| crystal | symmetry | system | method | remark | result |
|---|---|---|---|---|---|
| tetragonal strontium titanate | - | Zn substitutional on Ti, net magnetization 0 μB (q = 0), 1 μB (q = -1) | HISS | one charge is never the lowest (negative U); one vibration describes it poorly; depends on the cell's size; may include a distortion of the host itself; such values missed their lab check | energy of the effective phonon mode at charge 0, 1D configuration coordinate for the 0/-1 transition 68 meV; energy of the effective phonon mode at charge -1, 1D configuration coordinate for the 0/-1 transition 28 meV |
| β-gallium oxide | No. 12 | K substitutional on Ga, Ga site surrounded by 4 O atoms averaging 1.84 Å away, m_tot(q = +2) = 4 μB, m_tot(q = +1) = 3 μB, q = +1 not in its ground-state configuration | r2SCAN | the same atoms are lower as another defect; the spin is unsure; one charge would lose its carrier to a band; such values missed their lab check | energy of the effective phonon mode at charge +2, 1D configuration coordinate for the +2/+1 transition 22 meV; lattice relaxation energy in charge state +1, starting from the relaxed structure of charge state +2 0.83 eV; Huang–Rhys factor in charge state +1, starting from the geometry of charge state +2 21; energy of the effective phonon mode at charge +1, 1D configuration coordinate for the +2/+1 transition 30 meV; free-to-bound emission linewidth at 0 K (electron capture in charge state +2) 0.44 eV |
| bixbyite yttrium oxide | - | native O interstitial, net magnetization 0 μB (q = +2), 1 μB (q = +1) | HISS | one vibration describes it poorly; such values missed their lab check | energy of the effective phonon mode at charge +2, 1D configuration coordinate for the +2/+1 transition 69 meV; Huang–Rhys factor in charge state +1, starting from the geometry of charge state +2 100; energy of the effective phonon mode at charge +1, 1D configuration coordinate for the +2/+1 transition 49 meV |
| gallium antimonide | - | Cr substitutional on Ga, net magnetization 3 μB (q = 0), 4 μB (q = -1) | HISS | may be a broken-symmetry spin state; such values missed their lab check | energy of the effective phonon mode at charge 0, 1D configuration coordinate for the 0/-1 transition 8 meV; lattice relaxation energy in charge state -1, starting from the relaxed structure of charge state 0 0.10 eV; Huang–Rhys factor in charge state -1, starting from the geometry of charge state 0 11; energy of the effective phonon mode at charge -1, 1D configuration coordinate for the 0/-1 transition 8 meV; free-to-bound emission linewidth at 0 K (electron capture in charge state 0) 0.07 eV |